Relaxed structures from a DFT study of these cases:
- Mo(CO)6 adsorbed on a full inhibitor layer of aniline (bound by aniline → C6H6N* + ½ H2; 4.5 per nm²) on bare TiN(100)
- the reaction Mo(CO)6 → Mo(CO)5* + CO* at a full inhibitor layer of aniline (bound by aniline → C6H6N* + ½ H2; 4.5 per nm²) on bare TiN(100)
- the reaction [C6H6N]* + Mo(CO)6 → [C6H6N]Mo(CO)5* + CO at a full inhibitor layer of aniline (bound by aniline → C6H6N* + ½ H2; 4.5 per nm²) on bare TiN(100)
- Mo(CO)6 adsorbed on a full inhibitor layer of aniline (bound by aniline → C6H6N* + ½ H2; 4.5 per nm²), less one molecule per cell, on bare TiN(100)
- the reaction [C6H6N]* + Mo(CO)6 → [C6H6N]Mo(CO)5* + CO at a full inhibitor layer of aniline (bound by aniline → C6H6N* + ½ H2; 4.5 per nm²), less one molecule per cell, on bare TiN(100)
- the reaction Mo(CO)6 → Mo(CO)5* + CO* at a full inhibitor layer of aniline (bound by aniline → C6H6N* + ½ H2; 4.5 per nm²), less one molecule per cell, on bare TiN(100)

They can include metastable forms and reference structures, such as a clean host or a free molecule. Learned potentials proposed many of the starting structures, and made any amorphous part.

A slab (C54H48MoN88O6Ti80), relaxed in r2SCAN+rVV10 with the first 80 atoms held:
277
Lattice="13.3585 0 0 0 13.3585 0 0 0 32.5" pbc="T T F"
N 0 0 6
N 6.679 0 6
Ti 4.676 0.668 6
Ti 11.355 0.668 6
N 2.672 1.336 6
N 9.351 1.336 6
Ti 0.668 2.004 6
Ti 7.347 2.004 6
N 5.343 2.672 6
N 12.023 2.672 6
Ti 3.34 3.34 6
Ti 10.019 3.34 6
N 1.336 4.008 6
N 8.015 4.008 6
Ti 6.011 4.676 6
Ti 12.691 4.676 6
N 4.008 5.343 6
N 10.687 5.343 6
Ti 2.004 6.011 6
Ti 8.683 6.011 6
N 0 6.679 6
N 6.679 6.679 6
Ti 4.676 7.347 6
Ti 11.355 7.347 6
N 2.672 8.015 6
N 9.351 8.015 6
Ti 0.668 8.683 6
Ti 7.347 8.683 6
N 5.343 9.351 6
N 12.023 9.351 6
Ti 3.34 10.019 6
Ti 10.019 10.019 6
N 1.336 10.687 6
N 8.015 10.687 6
Ti 6.011 11.355 6
Ti 12.691 11.355 6
N 4.008 12.023 6
N 10.687 12.023 6
Ti 2.004 12.691 6
Ti 8.683 12.691 6
Ti 0 0 8.112
Ti 6.679 0 8.112
N 4.676 0.668 8.112
N 11.355 0.668 8.112
Ti 2.672 1.336 8.112
Ti 9.351 1.336 8.112
N 0.668 2.004 8.112
N 7.347 2.004 8.112
Ti 5.343 2.672 8.112
Ti 12.023 2.672 8.112
N 3.34 3.34 8.112
N 10.019 3.34 8.112
Ti 1.336 4.008 8.112
Ti 8.015 4.008 8.112
N 6.011 4.676 8.112
N 12.691 4.676 8.112
Ti 4.008 5.343 8.112
Ti 10.687 5.343 8.112
N 2.004 6.011 8.112
N 8.683 6.011 8.112
Ti 0 6.679 8.112
Ti 6.679 6.679 8.112
N 4.676 7.347 8.112
N 11.355 7.347 8.112
Ti 2.672 8.015 8.112
Ti 9.351 8.015 8.112
N 0.668 8.683 8.112
N 7.347 8.683 8.112
Ti 5.343 9.351 8.112
Ti 12.023 9.351 8.112
N 3.34 10.019 8.112
N 10.019 10.019 8.112
Ti 1.336 10.687 8.112
Ti 8.015 10.687 8.112
N 6.011 11.355 8.112
N 12.691 11.355 8.112
Ti 4.008 12.023 8.112
Ti 10.687 12.023 8.112
N 2.004 12.691 8.112
N 8.683 12.691 8.112
Ti 4.7 0.651 10.223
Ti 11.38 0.651 10.22
N 2.678 1.329 10.238
N 9.357 1.329 10.238
Ti 0.67 2.003 10.232
Ti 7.349 2.002 10.231
N 5.338 2.677 10.242
N 12.017 2.678 10.242
Ti 3.311 3.354 10.222
Ti 9.991 3.355 10.223
Ti 6.056 4.685 10.229
Ti 12.736 4.686 10.23
N 4.007 5.343 10.249
N 10.686 5.343 10.249
Ti 1.961 6.004 10.221
Ti 8.64 6.004 10.221
Ti 4.699 7.33 10.221
Ti 11.378 7.33 10.222
N 2.678 8.009 10.237
N 9.357 8.008 10.237
Ti 0.67 8.682 10.23
Ti 7.35 8.683 10.231
N 5.338 9.357 10.241
N 12.018 9.357 10.241
Ti 3.312 10.034 10.223
Ti 9.991 10.033 10.222
Ti 6.057 11.366 10.231
Ti 12.736 11.366 10.229
N 4.008 12.022 10.249
N 10.687 12.023 10.248
Ti 1.961 12.684 10.222
Ti 8.64 12.683 10.221
N 6.677 0.006 10.26
N 13.356 0.007 10.259
N 1.338 4.001 10.255
N 8.017 4.001 10.255
N 6.676 6.686 10.257
N 13.356 6.686 10.258
N 1.339 10.681 10.255
N 8.018 10.681 10.255
Ti 2.663 1.341 12.225
Ti 9.346 1.343 12.222
Ti 5.351 2.662 12.224
Ti 12.031 2.664 12.225
Ti 4.002 5.345 12.239
Ti 10.679 5.345 12.239
Ti 2.664 8.022 12.224
Ti 9.34 8.021 12.226
Ti 5.353 9.342 12.224
Ti 12.032 9.342 12.223
Ti 4.001 12.024 12.24
Ti 10.681 12.025 12.238
N 4.647 0.668 12.329
N 11.325 0.669 12.326
N 0.671 2.007 12.331
N 7.349 2.004 12.332
N 3.361 3.331 12.334
N 10.039 3.33 12.34
N 6.003 4.678 12.34
N 12.685 4.679 12.342
N 2.015 6.016 12.323
N 8.694 6.015 12.323
N 4.645 7.348 12.326
N 11.324 7.347 12.325
N 0.67 8.685 12.33
N 7.351 8.686 12.329
N 3.361 10.011 12.337
N 10.042 10.011 12.331
N 6.008 11.358 12.341
N 12.684 11.359 12.341
N 2.015 12.695 12.325
N 8.695 12.695 12.327
Ti 1.372 4.003 12.536
Ti 8.045 3.999 12.533
Ti 6.651 6.667 12.516
Ti 13.33 6.668 12.521
Ti 1.368 10.683 12.534
Ti 8.051 10.683 12.535
Ti 6.653 13.348 12.528
Ti 13.329 13.349 12.523
H 2.883 1.761 14.435
H 2.822 8.424 14.441
H 9.62 8.464 14.4
N 6.589 0.171 14.503
N 13.262 0.185 14.49
H 9.391 1.691 14.482
N 1.448 4.044 14.499
N 8.09 4.053 14.496
N 6.588 6.861 14.48
N 13.264 6.86 14.487
N 1.423 10.726 14.497
N 8.132 10.71 14.499
H 5.17 4.586 14.639
H 11.87 4.572 14.607
H 5.188 11.254 14.571
H 11.804 11.292 14.618
H 0.47 0.984 14.771
H 7.128 0.984 14.797
H 1.06 4.929 14.823
H 7.711 4.952 14.794
H 0.451 7.673 14.768
H 7.152 7.664 14.756
H 1.036 11.614 14.814
H 7.743 11.588 14.838
C 2.488 2.038 15.411
C 2.437 8.712 15.417
C 9.185 8.693 15.371
C 9.101 2.059 15.464
C 11.924 5.118 15.544
C 8.465 9.892 15.547
C 5.225 11.783 15.518
C 1.784 3.249 15.563
C 8.44 3.298 15.582
C 5.209 5.161 15.56
C 12.635 6.333 15.592
C 5.928 6.372 15.586
C 1.746 9.932 15.563
C 11.872 11.841 15.553
C 5.948 12.992 15.597
C 12.615 13.037 15.596
H 10.03 6.933 16.249
H 3.333 0.299 16.327
H 3.269 6.972 16.34
H 9.974 0.363 16.434
C 9.487 7.852 16.433
C 2.803 1.229 16.493
C 2.748 7.908 16.502
C 9.469 1.312 16.571
H 10.908 3.592 16.641
H 4.168 10.248 16.564
C 4.672 11.201 16.649
H 4.16 3.679 16.689
C 4.661 4.637 16.723
C 11.403 4.552 16.699
H 10.817 10.346 16.658
C 11.339 11.292 16.711
C 12.74 0.325 16.844
C 12.739 6.979 16.84
C 6.019 7.054 16.816
H 6.545 8 16.849
C 6.039 0.254 16.861
H 6.568 1.198 16.949
H 13.282 1.262 16.895
C 1.446 3.624 16.883
C 8.165 3.748 16.893
H 13.252 7.933 16.894
C 8.111 10.229 16.873
C 1.412 10.317 16.881
H 0.925 4.562 17.041
H 7.664 4.702 17.023
H 0.898 11.26 17.035
H 7.586 11.162 17.053
C 9.113 8.199 17.725
C 2.455 1.618 17.782
C 2.406 8.307 17.789
C 9.211 1.791 17.852
C 11.539 5.189 17.928
C 4.777 5.314 17.933
C 8.439 9.401 17.932
C 4.78 11.82 17.89
C 11.496 11.927 17.939
C 1.783 2.826 17.962
C 8.557 3.012 17.996
C 12.205 6.411 17.984
C 5.457 6.528 17.966
C 1.744 9.522 17.964
C 5.459 13.032 17.976
C 12.196 13.131 17.991
H 2.704 0.985 18.625
H 9.351 7.543 18.553
H 2.651 7.678 18.635
H 9.536 1.223 18.714
H 11.133 4.734 18.824
H 4.346 4.893 18.832
H 4.338 11.365 18.768
H 11.078 11.486 18.835
H 5.532 0.178 18.931
H 12.321 0.293 18.934
H 12.311 6.934 18.929
H 5.549 7.079 18.896
H 8.153 9.696 18.935
H 1.509 3.151 18.96
H 8.359 3.412 18.985
H 1.473 9.854 18.96
O 8.376 12.245 19.606
O 5.658 2.764 19.826
C 7.943 12.964 20.378
C 6.238 2.073 20.524
O 9.84 2.626 21.575
C 8.9 1.989 21.692
Mo 7.207 0.837 21.853
O 4.57 12.392 21.892
C 5.513 13.035 21.904
C 8.111 12.995 23.249
C 6.514 2.006 23.391
O 8.605 12.334 24.038
O 6.139 2.646 24.259

A slab (C54H48MoN88O6Ti80), relaxed in r2SCAN+rVV10 with the first 80 atoms held:
277
Lattice="13.3585 0 0 0 13.3585 0 0 0 32.5" pbc="T T F"
N 0 0 6
N 6.679 0 6
Ti 4.676 0.668 6
Ti 11.355 0.668 6
N 2.672 1.336 6
N 9.351 1.336 6
Ti 0.668 2.004 6
Ti 7.347 2.004 6
N 5.343 2.672 6
N 12.023 2.672 6
Ti 3.34 3.34 6
Ti 10.019 3.34 6
N 1.336 4.008 6
N 8.015 4.008 6
Ti 6.011 4.676 6
Ti 12.691 4.676 6
N 4.008 5.343 6
N 10.687 5.343 6
Ti 2.004 6.011 6
Ti 8.683 6.011 6
N 0 6.679 6
N 6.679 6.679 6
Ti 4.676 7.347 6
Ti 11.355 7.347 6
N 2.672 8.015 6
N 9.351 8.015 6
Ti 0.668 8.683 6
Ti 7.347 8.683 6
N 5.343 9.351 6
N 12.023 9.351 6
Ti 3.34 10.019 6
Ti 10.019 10.019 6
N 1.336 10.687 6
N 8.015 10.687 6
Ti 6.011 11.355 6
Ti 12.691 11.355 6
N 4.008 12.023 6
N 10.687 12.023 6
Ti 2.004 12.691 6
Ti 8.683 12.691 6
Ti 0 0 8.112
Ti 6.679 0 8.112
N 4.676 0.668 8.112
N 11.355 0.668 8.112
Ti 2.672 1.336 8.112
Ti 9.351 1.336 8.112
N 0.668 2.004 8.112
N 7.347 2.004 8.112
Ti 5.343 2.672 8.112
Ti 12.023 2.672 8.112
N 3.34 3.34 8.112
N 10.019 3.34 8.112
Ti 1.336 4.008 8.112
Ti 8.015 4.008 8.112
N 6.011 4.676 8.112
N 12.691 4.676 8.112
Ti 4.008 5.343 8.112
Ti 10.687 5.343 8.112
N 2.004 6.011 8.112
N 8.683 6.011 8.112
Ti 0 6.679 8.112
Ti 6.679 6.679 8.112
N 4.676 7.347 8.112
N 11.355 7.347 8.112
Ti 2.672 8.015 8.112
Ti 9.351 8.015 8.112
N 0.668 8.683 8.112
N 7.347 8.683 8.112
Ti 5.343 9.351 8.112
Ti 12.023 9.351 8.112
N 3.34 10.019 8.112
N 10.019 10.019 8.112
Ti 1.336 10.687 8.112
Ti 8.015 10.687 8.112
N 6.011 11.355 8.112
N 12.691 11.355 8.112
Ti 4.008 12.023 8.112
Ti 10.687 12.023 8.112
N 2.004 12.691 8.112
N 8.683 12.691 8.112
Ti 4.699 0.652 10.221
Ti 11.378 0.652 10.222
N 2.678 1.33 10.238
N 9.357 1.33 10.237
Ti 0.67 2.003 10.231
Ti 7.349 2.003 10.232
N 5.338 2.678 10.242
N 12.017 2.678 10.241
Ti 3.311 3.355 10.222
Ti 9.99 3.354 10.223
Ti 6.056 4.686 10.23
Ti 12.736 4.686 10.229
N 4.008 5.343 10.25
N 10.687 5.343 10.249
Ti 1.961 6.005 10.222
Ti 8.64 6.003 10.221
Ti 4.7 7.33 10.222
Ti 11.38 7.33 10.221
N 2.678 8.008 10.237
N 9.358 8.008 10.237
Ti 0.671 8.682 10.232
Ti 7.35 8.682 10.23
N 5.338 9.357 10.241
N 12.018 9.357 10.241
Ti 3.312 10.033 10.222
Ti 9.991 10.034 10.221
Ti 6.056 11.366 10.228
Ti 12.736 11.366 10.228
N 4.007 12.022 10.248
N 10.687 12.023 10.249
Ti 1.961 12.684 10.22
Ti 8.64 12.685 10.22
N 6.677 0.007 10.258
N 13.356 0.007 10.258
N 1.338 4.002 10.255
N 8.017 4.001 10.256
N 6.677 6.685 10.259
N 13.357 6.685 10.259
N 1.339 10.681 10.255
N 8.018 10.681 10.253
Ti 2.663 1.341 12.225
Ti 9.34 1.341 12.226
Ti 5.352 2.664 12.225
Ti 12.032 2.664 12.224
Ti 4.003 5.346 12.24
Ti 10.68 5.345 12.239
Ti 2.663 8.021 12.225
Ti 9.344 8.022 12.223
Ti 5.354 9.341 12.223
Ti 12.032 9.343 12.224
Ti 4.001 12.024 12.238
Ti 10.681 12.025 12.238
N 4.645 0.669 12.326
N 11.325 0.669 12.327
N 0.671 2.006 12.33
N 7.349 2.005 12.334
N 3.361 3.332 12.335
N 10.04 3.332 12.336
N 6.005 4.678 12.347
N 12.685 4.679 12.342
N 2.015 6.016 12.326
N 8.696 6.015 12.326
N 4.648 7.348 12.33
N 11.325 7.348 12.326
N 0.671 8.685 12.333
N 7.353 8.686 12.328
N 3.362 10.01 12.334
N 10.042 10.01 12.333
N 6.006 11.358 12.335
N 12.684 11.359 12.341
N 2.015 12.695 12.323
N 8.694 12.696 12.322
Ti 1.371 4.003 12.537
Ti 8.048 4.002 12.54
Ti 6.655 6.667 12.519
Ti 13.328 6.667 12.525
Ti 1.369 10.683 12.533
Ti 8.05 10.683 12.528
Ti 6.648 13.348 12.523
Ti 13.33 13.349 12.519
H 2.916 1.784 14.436
H 9.592 1.785 14.41
H 2.82 8.42 14.44
H 9.528 8.435 14.448
N 6.572 0.155 14.494
N 13.275 0.184 14.486
N 1.435 4.037 14.5
N 8.107 4.027 14.508
N 13.256 6.846 14.492
N 6.617 6.869 14.489
N 1.436 10.731 14.495
N 8.122 10.735 14.486
H 11.813 4.583 14.609
H 5.161 11.233 14.555
H 11.86 11.266 14.616
H 5.18 4.61 14.668
H 0.471 0.992 14.765
H 7.123 0.958 14.794
H 1.03 4.914 14.823
H 7.712 4.905 14.842
H 0.457 7.648 14.778
H 7.183 7.673 14.755
H 1.064 11.626 14.811
H 7.737 11.627 14.796
C 2.504 2.045 15.41
C 9.165 2.016 15.384
C 2.435 8.711 15.417
C 9.162 8.744 15.426
C 11.877 5.128 15.546
C 5.216 11.755 15.506
C 11.916 11.818 15.55
C 1.776 3.242 15.563
C 8.438 3.212 15.558
C 5.217 5.197 15.581
C 12.614 6.328 15.596
C 5.957 6.397 15.599
C 1.754 9.935 15.563
C 8.465 9.961 15.561
C 5.937 12.963 15.586
C 12.639 13.026 15.593
H 3.371 0.316 16.327
H 10.032 0.268 16.263
H 3.261 6.968 16.338
C 9.482 1.182 16.446
H 10.029 7.033 16.374
C 2.823 1.236 16.491
C 2.745 7.906 16.502
C 9.501 7.967 16.523
H 10.82 3.626 16.641
H 4.189 10.205 16.56
C 4.693 11.158 16.644
H 4.109 3.758 16.712
C 11.34 4.573 16.7
C 4.635 4.704 16.741
H 10.879 10.311 16.655
C 11.385 11.266 16.707
C 12.75 0.318 16.838
C 12.734 6.967 16.847
C 6.051 7.091 16.824
C 6.05 0.211 16.853
H 6.572 1.157 16.936
H 13.278 1.264 16.888
C 8.082 3.548 16.885
C 1.42 3.605 16.882
H 13.27 7.908 16.904
H 6.601 8.025 16.856
C 1.428 10.325 16.881
C 8.143 10.367 16.875
H 0.879 4.532 17.04
H 0.924 11.273 17.036
H 7.619 11.306 17.016
H 7.546 4.474 17.063
C 9.114 1.53 17.74
C 2.457 1.611 17.778
C 2.409 8.308 17.789
C 9.181 8.394 17.807
C 8.425 2.724 17.944
C 11.491 5.204 17.93
C 4.734 5.404 17.939
C 4.838 11.756 17.891
C 11.524 11.909 17.932
C 1.765 2.808 17.96
C 12.188 6.409 17.989
C 5.447 6.601 17.967
C 1.756 9.528 17.964
C 8.502 9.6 17.968
C 5.516 12.969 17.981
C 12.206 13.123 17.984
H 9.365 0.881 18.57
H 2.716 0.982 18.62
H 2.653 7.68 18.637
H 9.459 7.792 18.66
H 11.07 4.759 18.824
H 4.243 5.026 18.827
H 4.429 11.279 18.773
H 11.107 11.466 18.829
H 5.629 0.1 18.94
H 12.315 0.291 18.926
H 8.144 3.015 18.95
H 12.306 6.927 18.935
H 5.522 7.175 18.885
H 1.478 3.123 18.957
H 1.492 9.863 18.961
H 8.245 9.951 18.962
O 8.358 5.759 19.635
O 5.157 2.49 19.675
C 5.642 3.181 20.442
C 7.674 5.285 20.414
O 4.213 6.57 21.325
C 5.03 5.797 21.52
Mo 6.502 4.403 21.853
C 7.985 3.015 22.149
O 8.813 2.243 22.296
C 5.362 3.514 23.31
C 7.349 5.614 23.278
O 4.73 3.017 24.12
O 7.821 6.286 24.071

A slab (C48H42MoN87O6Ti80), relaxed in r2SCAN+rVV10 with the first 80 atoms held:
264
Lattice="13.3585 0 0 0 13.3585 0 0 0 30" pbc="T T F"
N 0 0 6
N 6.679 0 6
Ti 4.676 0.668 6
Ti 11.355 0.668 6
N 2.672 1.336 6
N 9.351 1.336 6
Ti 0.668 2.004 6
Ti 7.347 2.004 6
N 5.343 2.672 6
N 12.023 2.672 6
Ti 3.34 3.34 6
Ti 10.019 3.34 6
N 1.336 4.008 6
N 8.015 4.008 6
Ti 6.011 4.676 6
Ti 12.691 4.676 6
N 4.008 5.343 6
N 10.687 5.343 6
Ti 2.004 6.011 6
Ti 8.683 6.011 6
N 0 6.679 6
N 6.679 6.679 6
Ti 4.676 7.347 6
Ti 11.355 7.347 6
N 2.672 8.015 6
N 9.351 8.015 6
Ti 0.668 8.683 6
Ti 7.347 8.683 6
N 5.343 9.351 6
N 12.023 9.351 6
Ti 3.34 10.019 6
Ti 10.019 10.019 6
N 1.336 10.687 6
N 8.015 10.687 6
Ti 6.011 11.355 6
Ti 12.691 11.355 6
N 4.008 12.023 6
N 10.687 12.023 6
Ti 2.004 12.691 6
Ti 8.683 12.691 6
Ti 0 0 8.112
Ti 6.679 0 8.112
N 4.676 0.668 8.112
N 11.355 0.668 8.112
Ti 2.672 1.336 8.112
Ti 9.351 1.336 8.112
N 0.668 2.004 8.112
N 7.347 2.004 8.112
Ti 5.343 2.672 8.112
Ti 12.023 2.672 8.112
N 3.34 3.34 8.112
N 10.019 3.34 8.112
Ti 1.336 4.008 8.112
Ti 8.015 4.008 8.112
N 6.011 4.676 8.112
N 12.691 4.676 8.112
Ti 4.008 5.343 8.112
Ti 10.687 5.343 8.112
N 2.004 6.011 8.112
N 8.683 6.011 8.112
Ti 0 6.679 8.112
Ti 6.679 6.679 8.112
N 4.676 7.347 8.112
N 11.355 7.347 8.112
Ti 2.672 8.015 8.112
Ti 9.351 8.015 8.112
N 0.668 8.683 8.112
N 7.347 8.683 8.112
Ti 5.343 9.351 8.112
Ti 12.023 9.351 8.112
N 3.34 10.019 8.112
N 10.019 10.019 8.112
Ti 1.336 10.687 8.112
Ti 8.015 10.687 8.112
N 6.011 11.355 8.112
N 12.691 11.355 8.112
Ti 4.008 12.023 8.112
Ti 10.687 12.023 8.112
N 2.004 12.691 8.112
N 8.683 12.691 8.112
N 13.354 0.006 10.243
Ti 4.684 0.655 10.227
Ti 11.34 0.666 10.237
N 2.676 1.331 10.246
N 9.35 1.331 10.242
Ti 0.686 2.026 10.213
Ti 7.362 1.988 10.235
N 5.343 2.677 10.24
N 12.019 2.679 10.239
Ti 3.316 3.345 10.225
Ti 9.989 3.354 10.225
Ti 6.055 4.693 10.227
Ti 12.725 4.689 10.221
N 4.01 5.345 10.244
N 10.688 5.344 10.244
Ti 1.968 6.011 10.226
Ti 8.649 6.008 10.225
Ti 4.702 7.337 10.227
Ti 11.383 7.332 10.224
N 2.681 8.009 10.246
N 9.359 8.011 10.242
Ti 0.675 8.675 10.223
Ti 7.349 8.678 10.237
N 5.339 9.359 10.242
N 12.015 9.352 10.238
Ti 3.307 10.031 10.236
Ti 9.982 10.037 10.222
Ti 12.728 11.339 10.218
Ti 6.054 11.365 10.235
N 10.687 12.023 10.246
Ti 1.993 12.683 10.226
Ti 8.645 12.687 10.223
N 6.672 0.004 10.26
N 1.339 4.013 10.253
N 8.017 4.001 10.257
N 0.001 6.683 10.256
N 6.681 6.686 10.262
N 1.337 10.682 10.254
N 8.015 10.682 10.256
N 4.013 12.019 10.25
Ti 5.351 2.66 12.217
Ti 12.043 2.66 12.221
Ti 4.012 5.351 12.234
Ti 9.348 8.023 12.226
Ti 5.36 9.343 12.226
Ti 12.036 9.356 12.224
Ti 10.69 12.03 12.232
Ti 13.352 13.347 12.236
N 4.64 0.671 12.322
Ti 9.346 1.332 12.276
Ti 2.645 1.353 12.281
N 0.655 1.997 12.289
N 7.339 1.989 12.312
N 3.364 3.344 12.337
N 10.041 3.347 12.309
N 6.016 4.677 12.336
N 12.677 4.677 12.324
Ti 10.698 5.338 12.25
N 2.018 6.019 12.349
N 8.704 6.016 12.335
N 4.662 7.352 12.344
N 11.342 7.363 12.33
Ti 2.662 8.019 12.251
N 0.668 8.669 12.299
N 7.356 8.683 12.344
N 10.036 10.019 12.341
N 6.009 11.355 12.336
Ti 3.984 12.028 12.252
N 1.999 12.691 12.337
N 8.689 12.698 12.329
N 11.362 0.669 12.386
N 3.35 10.025 12.352
N 12.675 11.364 12.353
Ti 1.375 4.031 12.479
Ti 8.039 4.005 12.486
Ti 6.664 6.666 12.526
Ti 13.326 6.688 12.518
Ti 1.338 10.679 12.5
Ti 6.648 13.344 12.515
Ti 8.057 10.688 12.555
H 10.058 2.076 14.171
H 10.625 6.196 14.344
H 3.205 8.826 14.35
H 4.839 4.781 14.407
N 6.433 0.126 14.489
N 8.025 3.804 14.471
N 1.294 3.852 14.462
N 13.276 6.675 14.5
N 6.67 6.756 14.521
N 1.128 10.513 14.474
N 8.082 10.777 14.515
H 3.097 1.899 14.586
H 10.014 8.915 14.658
H 5.358 11.045 14.687
H 6.88 0.983 14.809
H 0.635 4.533 14.83
H 0.404 11.129 14.832
H 7.563 11.617 14.781
C 2.1 1.624 14.942
C 9.339 1.818 14.947
H 7.403 4.462 14.932
H 0.8 6.977 14.911
H 7.33 7.451 14.867
C 1.12 2.636 15.063
C 11.123 5.781 15.22
C 2.572 8.708 15.228
C 8.379 2.794 15.312
H 2.641 12.946 15.346
C 1.876 0.346 15.444
C 5.063 5.144 15.405
C 1.508 9.615 15.428
C 5.526 13.058 15.438
H 10.295 13.32 15.403
C 12.477 6.097 15.454
C 5.028 11.738 15.453
C 6.038 6.152 15.578
C 9.492 9.103 15.595
C 8.486 10.091 15.634
C 9.57 0.697 15.735
C 13.284 2.315 15.741
H 12.521 3.08 15.86
H 9.289 5.048 16.008
C 0.682 0.043 16.088
H 3.827 7.193 16.062
C 13.077 1.042 16.241
C 10.338 5.202 16.208
C 2.987 7.849 16.24
H 3.651 3.813 16.3
C 5.113 0.554 16.483
H 5.427 1.591 16.46
C 4.415 4.561 16.486
C 4.28 11.275 16.531
H 0.536 12.418 16.517
C 7.8 2.662 16.595
H 3.975 10.238 16.555
C 12.994 5.777 16.73
H 10.727 7.754 16.703
C 0.861 9.567 16.684
O 11.26 11.493 16.747
H 12.144 0.828 16.75
C 9.918 8.469 16.755
C 8.896 0.528 16.934
H 7.112 3.43 16.938
H 0.674 6.008 16.937
C 6.349 6.514 16.909
H 0.008 10.214 16.85
C 7.91 10.377 16.893
H 7.128 11.126 16.949
H 7.099 7.281 17.079
C 8.053 1.55 17.377
C 10.871 4.874 17.447
C 4.35 0.087 17.537
C 2.365 7.855 17.481
H 9.021 12.987 17.52
C 3.95 12.111 17.586
C 12.208 5.175 17.698
C 1.291 8.721 17.688
C 4.73 4.941 17.785
C 11.323 11.752 17.858
C 5.707 5.919 17.98
C 9.326 8.751 17.981
C 8.313 9.706 18.035
H 10.252 4.409 18.203
H 4.059 0.771 18.327
H 7.555 1.454 18.336
H 2.709 7.192 18.265
H 3.377 11.735 18.422
H 4.224 4.488 18.629
H 0.773 8.723 18.641
H 12.647 4.932 18.659
H 9.647 8.228 18.873
H 5.968 6.23 18.986
H 7.825 9.93 18.977
O 11.331 1.997 19.292
C 11.387 0.871 19.47
O 1.326 12.477 19.617
C 0.192 12.357 19.667
Mo 11.513 12.212 19.855
C 9.475 12.2 20.126
C 11.671 10.205 20.266
O 8.349 12.256 20.304
O 11.788 9.095 20.506
C 11.734 12.616 21.852
O 11.865 12.828 22.966
